Computed values

rev-vdW-DF2 gives an ordered monolayer of the phosphonic acid C10H6F17O3P (R-PO(OH)2 → RPO3* + H2, R = 1H,1H,2H,2H-perfluorodecyl) on bare Mo(110) (3.58 molecules per nm², 1 per cell) (remark: this kind of calculation missed its lab check; such changes were mostly too negative) a work function shift relative to the uncoated surface of -0.14 eV.
BEEF-vdW on rev-vdW-DF2 geometries predicts that an ordered monolayer of the thiol C6H5F9S (R-SH → RS* + ½ H2, R = 1H,1H,2H,2H-perfluorohexyl) on bare Ag(111) (2.32 molecules per nm², 1 per cell) (remark: this kind of calculation missed its lab check; without the metal adatoms that real thiolates bind; such changes were mostly too negative) has a work function shift relative to the uncoated surface of 0.39 eV.
rev-vdW-DF2 predicts that an ordered monolayer of the carboxylic acid C13H10O2 (R-COOH → RCOO* + ½ H2, R = biphenyl-4-yl) on Ru(0001) (clean surface) (4.54 molecules per square nanometre, with 2 in the computational cell) (remark: this kind of calculation missed its lab check; such changes were mostly too negative) has a work function shift relative to the uncoated surface of -2.00 eV.
optB88-vdW on rev-vdW-DF2 geometries predicts that an ordered monolayer of the thiol C18H38S (R-SH → RS* + H*, R = octadecyl, H* on a surface anion) on bare anatase TiO2(101) (2.58 molecules per nm², 1 per cell) (remark: this kind of calculation missed its lab check; such changes were mostly too negative; protons moved, so the layer isn't quite the equation's product) has a surface-dipole contribution to the work function change on coating (vacuum-level step, no band bending) of -1.31 eV.
rev-vdW-DF2 gives an ordered monolayer of the phosphonic acid C2H7O3P (R-PO(OH)2 → RPO3H* + H*, R = ethyl, H* on a surface anion) on bare m-ZrO2(-111) surface (4.51 molecules per square nanometre, with 2 in the computational cell) (remark: this kind of calculation missed its lab check; such changes were mostly too negative; a proton has passed between the heads, so the equation gives their average form) a surface-dipole contribution to the work function change on coating (vacuum-level step, no band bending) of -1.14 eV.
rev-vdW-DF2 gives an ordered monolayer of the alkyne C10H18 (R-C≡CH → RCC* + ½ H2, R = octyl) on bare TiN(100) (4.48 molecules per nm², 2 per cell) (remark: this kind of calculation missed its lab check; such changes were mostly too negative) a work function shift relative to the uncoated surface of 0.67 eV.
BEEF-vdW on rev-vdW-DF2 geometries predicts that an ordered monolayer of the thiol C12H26S (R-SH → RS* + H*, R = dodecyl, H* on a surface anion) on bare (0001)-oriented α-Al2O3 substrate (5.11 molecules per square nanometre, with 1 in the computational cell) (remark: this kind of calculation missed its lab check; such changes were mostly too negative) has a surface-dipole contribution to the work function change on coating (vacuum-level step, no band bending) of 0.77 eV.
r2SCAN+rVV10 on rev-vdW-DF2 geometries predicts that an ordered monolayer of the phosphonic acid C11H25O4P (R-PO(OH)2 → RPO3H* + ½ H2, R = 11-hydroxyundecyl) on Co(0001) (clean surface) (4.76 molecules per square nanometre, with 1 in the computational cell) (remark: this kind of calculation missed its lab check; such changes were mostly too negative) has a work function shift relative to the uncoated surface of -1.33 eV.
rev-vdW-DF2 predicts that an ordered monolayer of the thiol C7H8S (R-SH → RS* + ½ H2, R = benzyl) on Cu(111) (clean surface) (4.55 molecules per square nanometre, with 2 in the computational cell) (remark: this kind of calculation missed its lab check; without the metal adatoms that real thiolates bind; such changes were mostly too negative) has a work function shift relative to the uncoated surface of -1.16 eV.
BEEF-vdW on rev-vdW-DF2 geometries gives an ordered monolayer of the phosphonic acid C6H6F9O3P (R-PO(OH)2 → RPO3H* + H*, R = 1H,1H,2H,2H-perfluorohexyl, H* on a surface anion) on adsorbate-free Cu2O(111) (1.61 molecules per square nanometre, with 1 in the computational cell) (remark: this kind of calculation missed its lab check; such changes were mostly too negative; a non-stoichiometric surface may be more stable; protons moved, so the layer isn't quite the equation's product; includes a rearrangement of the surface) a surface-dipole contribution to the work function change on coating (vacuum-level step, no band bending) of -0.86 eV.
rev-vdW-DF2 predicts that an ordered monolayer of the aminosilane C10H17NSi (O-H* + R-SiMe2(NMe2) → O-SiMe2R* + HNMe2, R = phenyl) on α-SiO2(0001) (quartz) bearing 9.7 geminal Si-OH groups per nm² (1.95 molecules per square nanometre, with 2 in the computational cell) (remark: this kind of calculation missed its lab check; such changes were mostly too negative) has a surface-dipole contribution to the work function change on coating (vacuum-level step, no band bending) of -0.92 eV.
r2SCAN+rVV10 on rev-vdW-DF2 geometries predicts that an ordered monolayer of the carboxylic acid C3H6O2 (R-COOH → RCOO* + H*, R = ethyl, H* on a surface anion) on bare m-HfO2(-111) surface (4.58 molecules per square nanometre, with 2 in the computational cell) (remark: this kind of calculation missed its lab check; such changes were mostly too negative) has a surface-dipole contribution to the work function change on coating (vacuum-level step, no band bending) of -1.53 eV.